Simulation summary

Task: estimate the harmonic transition-state theory on RPBE//rev-vdW-DF2 result for hydrogen transfer to the surface (Si2H6* → SiH3SiH2* + H*) on Si-terminated C54-TiSi2(111) with an initial Cl adatom density of 10.3 nm⁻² (supercell area of 1.36 nm²) (remark: the surface itself rearranges; the layer rearranges into a lower form than its reference; an adsorbed state may be short-lived; the layer rearranges into a higher form than its reference, and a lower one may exist; the layer has a lower arrangement that the search missed; the barrier may be too high, as the path starts above the reactants' lowest state; counts from the reactant's rearranged layer; the top may be too high, as its layer is in a higher form than the reactant's; may include a further rebuilding of the surface).
Answer: log10 of the reverse rate constant in s⁻¹ at 300 °C, per site at unit coverages -3.3

Task: estimate the harmonic transition-state theory on RPBE//rev-vdW-DF2 result for the surface reaction Mo(NH)Cl4(ads) + H(ads) → Mo(NH)Cl3(ads) + HCl(ads) on Mo/N-terminated β-Mo2N(001) (remark: the program warned about an electronic state; close to its periodic image, so may depend on the cell's size; only an estimate, as no saddle converged).
Answer: log10 of the reverse rate constant in s⁻¹ at 300 °C, per site at unit coverages -2.3

Task: estimate the harmonic transition-state theory on optB88-vdW//rev-vdW-DF2 result for the reaction N2H4* + F* → NH2NH* + HF* on Mo(110) precovered with 10.7 F per nm² (1.12 nm² cell) (remark: the same calculation in rev-vdW-DF2 missed its lab check on clean surfaces' barriers; an adsorbed state may be short-lived; the layer has a lower arrangement that the search missed; the layer rearranges into a higher form than its reference, and a lower one may exist).
Answer: log10 of the reverse rate constant in s⁻¹ at 300 °C, per site at unit coverages 6.3

Task: estimate the harmonic transition-state theory on rev-vdW-DF2 result for CNH* → NH* + C* on Co/Si-terminated CoSi(100) (remark: this method missed its lab check on barriers; the surface itself rearranges).
Answer: log10 of the reverse rate constant in s⁻¹ at 300 °C, per site at unit coverages 3.7

Task: estimate the harmonic transition-state theory on optB88-vdW//rev-vdW-DF2 result for the surface reaction WOCl4* + SiH3* ⟶ WOCl3* + SiH3Cl* on the Si-terminated tetragonal WSi2(112) slab (remark: the same calculation in rev-vdW-DF2 missed its lab check on barriers; the surface itself rearranges; further bonds break past the saddle).
Answer: log10 of the reverse rate constant in s⁻¹ at 300 °C, per site at unit coverages 3.1

Q: What does harmonic transition-state theory on r2SCAN+rVV10//rev-vdW-DF2 give for the conversion of adsorbed AlH(CH3)2I and adsorbed TiI3 into adsorbed Al(CH3)2I and adsorbed TiHI3 on Al-terminated Al3Ti(110) (remark: the same calculation in rev-vdW-DF2 missed its lab check on barriers; an adsorbate has partly split; the saddle is only one stage's, and another may be higher; the barrier may be far too high, as the path may not begin at the reactant's lowest pose; DFT didn't follow the whole path)?
A: The log10 of the reverse rate constant in s⁻¹ at 300 °C, per site at unit coverages is 8.0.

Task: estimate the harmonic transition-state theory on RPBE//rev-vdW-DF2 result for H transfer from adsorbed cyclo[CH2CH2CH2CH2CH2] to the Si-terminated PtSi(011) surface (indexed with b < a < c) to form adsorbed cyclo[CH2CH2CH2CH2CH].
Answer: log10 of the reverse rate constant in s⁻¹ at 300 °C, per site at unit coverages -5.7 and log10 γ at 300 °C, γ = reaction probability per gas-surface collision -17.0

Q: What does harmonic transition-state theory on RPBE//rev-vdW-DF2 give for Cu(CH3N(CH3)CH2CH(CH2)O)* → Cu* + CH3N(CH3)CH2CH(CH2)O* on θ-CuAl2(001) (Al termination) (remark: the surface itself rearranges)?
A: The log10 of the reverse rate constant in s⁻¹ at 300 °C, per site at unit coverages is 7.4.

Task: estimate the harmonic transition-state theory on r2SCAN+rVV10//rev-vdW-DF2 result for the conversion of surface-bound cyclo[CH(SiI)CHCHCHCH] to surface-bound cyclo[CH(Si)CHCHCHCH] and one iodine adatom on the scandium/silicon-terminated (010) face of ScSi (cell edges c < a < b) (remark: the same calculation in rev-vdW-DF2 missed its lab check on barriers; the program warned about an electronic state; the path may rise further; a lower path, on which other bonds change too, may exist; the barrier may be far too high, as the path may not begin at the reactant's lowest pose; only an estimate, as no saddle converged).
Answer: log10 of the reverse rate constant in s⁻¹ at 300 °C, per site at unit coverages -11.8

Task: estimate the harmonic transition-state theory on r2SCAN+rVV10//rev-vdW-DF2 result for loss of one H atom from adsorbed CH3CCH to the surface, forming CH2CCH* and H*, on Al-terminated RuAl(100) (remark: the same calculation in rev-vdW-DF2 missed its lab check on barriers).
Answer: log10 of the reverse rate constant in s⁻¹ at 300 °C, per site at unit coverages 1.0 and log10 γ at 300 °C, γ = reaction probability per gas-surface collision -3.2

Task: estimate the harmonic transition-state theory on RPBE//rev-vdW-DF2 result for the reaction Ni(acac)* → Ni* + acac* on Al/Ni-terminated NiAl(110) precovered with 12.8 Al per nm² (0.94 nm² cell, acac: acetylacetonate) (remark: the surface itself rearranges).
Answer: log10 of the reverse rate constant in s⁻¹ at 300 °C, per site at unit coverages 5.2

Q: What does harmonic transition-state theory on optB88-vdW//rev-vdW-DF2 give for the surface reaction Al(CH3)Cl2_ads → Al(CH3)Cl_ads + Cl_ads on single-crystal Ni(111) (remark: the same calculation in rev-vdW-DF2 missed its lab check on barriers)?
A: The log10 of the reverse rate constant in s⁻¹ at 300 °C, per site at unit coverages is 11.1 and the log10 γ at 300 °C, γ = reaction probability per gas-surface collision is 0.0.

Q: What does harmonic transition-state theory on RPBE//rev-vdW-DF2 give for I2* ⟶ 2 I* on NiSi2(111) with Si termination (remark: no saddle was found on the path)?
A: The log10 of the reverse rate constant in s⁻¹ at 300 °C, per site at unit coverages is -1.6 and the log10 γ at 300 °C, γ = reaction probability per gas-surface collision is 0.0.

Q: What does harmonic transition-state theory on r2SCAN+rVV10//rev-vdW-DF2 give for the dissociation step Al(CH3CH(CH2)CH3)3I(ad) → Al(CH3CH(CH2)CH3)3(ad) + I(ad) on the Al/Sc-terminated Al3Sc(111) slab (remark: the same calculation in rev-vdW-DF2 missed its lab check on barriers)?
A: The log10 of the reverse rate constant in s⁻¹ at 300 °C, per site at unit coverages is 6.8.

Q: What does harmonic transition-state theory on r2SCAN+rVV10//rev-vdW-DF2 give for W((CH3)3CN)* → W* + (CH3)3CN* on W(110) (remark: the same calculation in rev-vdW-DF2 missed its lab check on barriers; the saddle has no imaginary mode on a rigid slab; the path may not begin at the reactant's pose)?
A: The log10 of the reverse rate constant in s⁻¹ at 300 °C, per site at unit coverages is 3.3.

Task: estimate the harmonic transition-state theory on RPBE//rev-vdW-DF2 result for the H2* → 2 H* step over Ru(10-15) with ethylcyclopentadienyl (EtCp) preadsorbed at 2.4 ligands/nm² (supercell area of 1.69 nm²).
Answer: log10 of the reverse rate constant in s⁻¹ at 300 °C, per site at unit coverages 7.0 and log10 γ (reaction probability per gas-phase collision with the surface, no blocking by the layer, 300 °C) -2.8

Q: What does harmonic transition-state theory on rev-vdW-DF2 give for Ti(NH)F3(ad) → Ti(HF)NF2(ad) on TiN(100) (N/Ti-terminated) (remark: this method missed its lab check on barriers; a bond is so stretched that an adsorbate may be little more than its pieces)?
A: The log10 of the reverse rate constant in s⁻¹ at 300 °C is 11.9.

Task: estimate the harmonic transition-state theory on RPBE//rev-vdW-DF2 result for splitting of chemisorbed SiBr3Cl into adsorbed SiBr2Cl and a bromine adatom on Si-terminated MoSi2(112) with the tetragonal structure.
Answer: log10 of the reverse rate constant in s⁻¹ at 300 °C, per site at unit coverages -6.5 and log10 γ at 300 °C, γ = reaction probability per gas-surface collision -12.7

Q: What does harmonic transition-state theory on rev-vdW-DF2 give for IrF* → Ir* + F* on Si-precovered Ir(111) (16.5 Si/nm²) (supercell area of 1.03 nm²) (remark: this method missed its lab check on clean surfaces' barriers; the surface itself rearranges; the layer has a lower arrangement that the search missed; the barrier may be far too high, as the path may not begin at the reactant's lowest pose; counts from the reactant's rearranged layer; the top may be too high, as its layer is in a higher form than the reactant's; the layer is metastable)?
A: The log10 of the reverse rate constant in s⁻¹ at 300 °C, per site at unit coverages is -4.4.

Q: What does harmonic transition-state theory on RPBE//rev-vdW-DF2 give for loss of one I atom from adsorbed CH3I to the surface, forming CH3* and I*, on Si-terminated TaSi2(10-12) (remark: the surface itself rearranges)?
A: The log10 of the reverse rate constant in s⁻¹ at 300 °C, per site at unit coverages is -3.7.

Q: What does harmonic transition-state theory on r2SCAN+rVV10//rev-vdW-DF2 give for SiHOCH(CH2N(CH3)2)(CH3)* → SiH* + dmap* on the Ni/Si-terminated NiSi(111) surface (dmap: 1-dimethylamino-2-propoxide) (remark: the same calculation in rev-vdW-DF2 missed its lab check on barriers; the saddle has no imaginary mode on a rigid slab; the barrier may be too low, as DFT didn't follow the whole path)?
A: The log10 of the reverse rate constant in s⁻¹ at 300 °C, per site at unit coverages is 2.8.

Task: estimate the harmonic transition-state theory on RPBE//rev-vdW-DF2 result for the reaction AlH3* + CuI* → AlH3I* + Cu* on Cu(111) (remark: a bond is so stretched that an adsorbate may be little more than its pieces; close to its periodic image, so may depend on the cell's size; the barrier may be too low, as DFT didn't follow the whole path; no saddle was found on the path).
Answer: log10 of the reverse rate constant in s⁻¹ at 300 °C, per site at unit coverages 11.0

Q: What does harmonic transition-state theory on r2SCAN+rVV10//rev-vdW-DF2 give for the reaction Si3H8* + I* → SiH3SiH2SiH2* + HI* on Si-terminated Mo3Si(110) (remark: the same calculation in rev-vdW-DF2 missed its lab check on barriers; an adsorbate has partly split)?
A: The log10 of the reverse rate constant in s⁻¹ at 300 °C, per site at unit coverages is 9.6.

Task: estimate the harmonic transition-state theory on rev-vdW-DF2 result for the reaction between adsorbed H2O and one chlorine adatom giving surface-bound HCl and OH on the Si-terminated (011) face of MnP-structured RhSi (axes chosen so that b < a < c) (remark: this method missed its lab check on barriers).
Answer: log10 of the reverse rate constant in s⁻¹ at 300 °C, per site at unit coverages 11.6